First-principles data

Ti₃PtC₂ (space group No. 194), boron-for-carbon substitution, sublattice concentration 1/16 by HSE06 -> substitution energy 1.3 eV
MgTiZn₂ (space group No. 123), mercury-for-zinc substitution, sublattice concentration 1/16 by HSE06 -> substitution energy 0.1 eV
CoNiB (space group Fdd2), Fe substituting for Co, 1 in 8 by r2SCAN -> substitution energy 0.2 eV
δ′-NbN (space group P63/mmc), W substituting for Nb, 1 in 18 by r2SCAN -> substitution energy 2.1 eV